ωB97X-D3(BJ) predicts that gaseous YH(OEt)2⁻ (doublet, anion of: diethoxohydridoyttrium) has a ZPVE of 3.896 eV.
rev-vdW-DF2 predicts that the B_Si defect in the topmost plane of the Si-terminated (111) surface of NiSi$_{2}$ has a B z-coordinate relative to the top atoms of the clean slab (positive towards vacuum) of -0.57 Å, a Δr(B) relative to the lattice site of 0.57 Å, a shortest B–Ni distance of 2.16 Å, a shortest B–Si distance of 2.35 Å, a net charge on boron (Bader partitioning) of -0.27 e and a maximum host-atom displacement of 0.07 Å.
PBEsol (partly with r²SCAN force constants) + T-matrix and Boltzmann transport predicts that tungsten on the indium site (WIn) in bixbyite In$_{2}$O$_{3}$ (In site with C2 symmetry, charge state +3, free-carrier scattering neglected) (remark: the same calculation in r2SCAN missed its lab check on dopants that give free carriers; the defect's scattering is probably a little low) has a number density of defects degrading the 300 K lattice thermal conductivity by 10% of 3.4e+19 cm⁻³ and a number density of defects degrading the 300 K lattice thermal conductivity by 50% of 6.9e+20 cm⁻³.
HSE06-D3(BJ)//r²SCAN+rVV10 gives the reaction Si-H* + SiH4 → Si-SiH3* + H2 (ligand exchange on a hydrogen-ended surface) on Si(100)-(2×1), with one H on each dimer atom (1.18 nm² cell) (remark: not checked against measurements) an intrinsic activation energy (adsorbed state to transition state) of 2.50 eV, a barrier height measured from the separated reactants of 2.20 eV, a transition-state energy relative to the adsorbed products of 2.52 eV and an overall barrier for reaction and desorption, taken as the largest uphill energy difference from any earlier to any later state of 2.50 eV.